{"formula": "magnesium substituting for indium together with added hydrogen near the amorphous Al2O3/amorphous In3GaZn2O8 interface", "case": "2.4 Å into the a-In3GaZn2O8 from interface 1", "xc": "r2SCAN meta-GGA", "remark": "one site in one model; one charge is only metastable; the glass itself may hold the carrier; the same calculation in HSE06 missed its lab check", "(+1/0) charge transition level above the a-In3GaZn2O8 VBM [eV]": -0.28}
{"formula": "decomposition of adsorbed CCHCHCCCH2CH2CO to adsorbed CH2CH2CCCHCHC and adsorbed CO on the Ir(211) surface", "xc": "harmonic transition-state theory on r2SCAN+rVV10//rev-vdW-DF2", "remark": "the same calculation in rev-vdW-DF2 missed its lab check on barriers", "log10 of the forward rate coefficient in s⁻¹ at 200 °C": 4.5, "log10 of the forward rate coefficient in s⁻¹ at 300 °C": 6.1, "log10 of the forward rate coefficient in s⁻¹ at 400 °C": 7.2, "log10 of the reverse reaction rate per site in s⁻¹ at unit coverages and 300 °C": -2.4}
{"formula": "Sc2Al", "sg": "P63/mmc", "xc": "rev-vdW-DF2", "enthalpy of formation [eV per atom]": -0.37}
{"formula": "bixbyite Y2O3", "case": "Nb incorporated on the Y sublattice, lattice site of multiplicity 8 and Wyckoff letter a, bonded to 6 O, bond lengths averaging 2.28 Å", "xc": "HSE06 hybrid DFT", "remark": "a further charge may be stable", "highest stable defect charge state [e]": 2, "lowest stable charge state q [e]": -1}
{"formula": "additional H atom in a-TaN", "case": "average over simulation cells, lowest-energy site half occupied, in equilibrium with H2 treated as an ideal gas", "xc": "RPBE on rescaled r2SCAN geometries", "remark": "not checked against measurements; a learned potential made the glass", "gas pressure at 25 °C as log₁₀(p/bar)": 2.3, "gas pressure at 100 °C as log₁₀(p/bar)": 3.2, "gas pressure at 400 °C as log₁₀(p/bar)": 4.9}
{"formula": "capture of a free electron by vapor-phase Bi(OH)3 with dissociation to Bi(OH)2⁻ + OH", "xc": "CCSD(T)//ωB97X-D3(BJ)", "remark": "not checked against measurements", "reaction threshold energy from thermochemistry at 0 K [eV]": 2.05}
{"formula": "Ba-substituted perovskite SrTiO3 (4 Ba on Sr sites per 8 formula units)", "case": "one quasi-random cell, (001) film at +1% biaxial strain, space group Ama2, pseudocubic axes a ≤ b", "xc": "r2SCAN+rVV10", "remark": "not checked against measurements; for one orientation of the dopants; omits the quantum motion that keeps real SrTiO3 non-polar; includes local shifts around the defects", "mean Ti polar displacement along the a axis [angstrom]": 0.112, "average polar displacement of Ti along b [angstrom]": 0.112, "mean Ti polar displacement along the c axis [angstrom]": 0.000}
{"formula": "Sn5La2", "sg": "Cmmm, No. 65", "case": "geometry optimized at the r²SCAN level, axis convention a < c < b", "xc": "r2SCAN+SOC", "resistivity–mean free path product for transport along a, constant-λ approximation [×10⁻¹⁶ Ω m²]": 24.5, "resistivity–mean free path product for transport along b, constant-λ approximation [×10⁻¹⁶ Ω m²]": 50.0, "product of bulk resistivity and electron mean free path for current along c, with constant mean free path [×10⁻¹⁶ Ω m²]": 27.2, "ρ·λ (constant-MFP model, with ρ taken as 3/Tr σ) [×10⁻¹⁶ Ω m²]": 30.7}
{"formula": "the reaction BHOCH(CH2N(CH3)2)(CH3)* → dmap* + BH* on Ni(111)", "case": "dmap: 1-dimethylamino-2-propoxide", "xc": "rev-vdW-DF2", "remark": "this method missed its lab check", "forward activation barrier from the adsorbed reactant [eV]": 1.36}
{"formula": "beta-Ga2O3", "sg": "C2/m, No. 12", "case": "C–C defect pair (C_O–C_O), charge-state-specific ground-state geometry", "xc": "HSE06 hybrid DFT", "remark": "not checked against measurements", "(2+/1+) level relative to the valence band maximum [eV]": 2.86, "pressure coefficient of the (+2/+1) transition level relative to the valence band maximum [meV/GPa]": -12, "pressure coefficient of E_C − ε(+2/+1) [meV/GPa]": 58}
{"formula": "amorphous SiO2 surface carrying 4.1 × 10¹⁴ OH/cm²", "case": "band of the umbrella of CH3 bonded to C (mixed with the wag of CH2 bonded to C and N; 4 modes per cell) at the reacting site before the step O-H* + O-Hf(NEtMe)3* → (O)2Hf(NEtMe)2* + HNEtMe (earlier: Hf(NEtMe)4 binds at O-H and loses NEtMe as HNEtMe), 1.5 nm² supercell", "xc": "r2SCAN+rVV10", "remark": "such values missed their lab check in r2SCAN+rVV10; one small patch, and a learned potential made the glass", "ν̃_harm of the band's lowest-wavenumber component [1/cm]": 1378, "highest harmonic frequency in the band [1/cm]": 1398, "harmonic wavenumber for polarization perpendicular to the surface [1/cm]": 1388, "harmonic vibrational wavenumber for polarisation in the surface plane [1/cm]": 1395}
{"formula": "oxidative addition reaction MoCl4 + H2 → MoH2Cl4 in the gas phase", "xc": "transition-state theory with Eckart tunneling on PW6B95-D3(BJ)//ωB97X-D3(BJ)", "remark": "the same calculation in ωB97M-V missed its lab check on rates; part of the path wasn't followed, so the barrier may be higher; needs a change of spin, so may be far slower; may be far slower at low pressure", "singlet-channel log₁₀[k_∞(100 °C)/(cm³ molecule⁻¹ s⁻¹)]": -41.0, "singlet-channel log₁₀[k_∞(200 °C)/(cm³ molecule⁻¹ s⁻¹)]": -34.9, "singlet-channel log₁₀[k_∞(300 °C)/(cm³ molecule⁻¹ s⁻¹)]": -30.8, "singlet-channel log₁₀[k_∞(400 °C)/(cm³ molecule⁻¹ s⁻¹)]": -28.0}
{"formula": "amorphous InGaZnO4 (cooled at 270 K/ps)", "case": "O atom (bonded to 1 In and 2 Ga; to 3 Ga without the defect; 3.60 Å from the defect) at interstitial H (charge -1; as a hydroxyl; nearest metals Ga at 2.5 Å, Zn at 2.6 Å, Ga at 2.6 Å, In at 2.8 Å and Ga at 3.0 Å)", "xc": "r2SCAN meta-GGA", "remark": "such values missed their lab check; a learned potential made the glass; metals trap two of the electrons, and in HSE06 such forms are almost never as stable as charge +1; includes a lasting rearrangement of the glass", "C_Q(¹⁷O) [MHz]": 4.85, "electric-field-gradient (EFG) asymmetry η": 0.38}
{"formula": "Cl⁻ formation from gas-phase SiCl3I⁻ by neutral loss of SiCl2I", "xc": "ωB97M-V//ωB97X-D3(BJ)", "remark": "not checked against measurements", "ΔE_diss(0 K) [eV]": 2.20}
{"formula": "the gas-phase dissociative electron attachment e⁻ + MoCl5(NHMe) → MoCl4(NHMe) + Cl⁻", "xc": "B2GP-PLYP-D3(BJ)//ωB97X-D3(BJ)", "remark": "not checked against measurements", "reaction threshold energy from thermochemistry at 0 K [eV]": -1.85}
{"formula": "amorphous ternary oxide containing indium and zinc in a mole ratio of 2 to 1", "case": "In atom (bonded to 6 O; 3.01 Å from the defect) at an O vacancy holding one H (charge -1; as H on metal; the missing O was bonded to 3 In; nearest metals In at 1.5 Å, In at 2.1 Å, In at 2.4 Å, Zn at 2.4 Å and In at 3.6 Å)", "xc": "r2SCAN meta-GGA", "remark": "not checked against measurements; a learned potential made the glass; it may ionize in a larger cell; metals trap two of the electrons, and in HSE06 such forms are almost never as stable as charge +1; includes a lasting rearrangement of the glass; without the cell's charged background, about 0.2 eV higher per unit of positive charge; with the core hole its sign may differ", "In 1s XPS binding energy shift (initial-state approximation) referenced to the mean of all In sites in the defect-free film [eV]": -0.28, "In 1s BE shift (initial state only, same atom, defective minus pristine) [eV]": -0.10}